With r²SCAN, we obtain for magnesium/InAlAs2(110) an interfacial energy per unit area (γ_int) of -0.591 J m-2.
Calculations on P42/nmc HfO2(001) on Fm-3m SrO(100), fit 2 with r2SCAN+rVV10 with HSE06 band edges yield a valence band offset (HfO2 relative to SrO) of -2.19 eV and a conduction band offset (HfO2 relative to SrO) of -0.655 eV.
With r2SCAN+rVV10, we obtain for Fm-3m Co(111) on P-3m1 La2O3(0001) a shortest interfacial contact distance of 2.16 angstrom and an interfacial dipole shift of 2.12 eV.
With r2SCAN+rVV10, we obtain for orthorhombic K2PtS2(011) deposited on hexagonal aluminum nitride (10-10) a work of separation per unit area of 0.691 J m-2, a shortest interfacial contact distance of 2.55 angstrom and an interfacial dipole shift of -2.13 eV.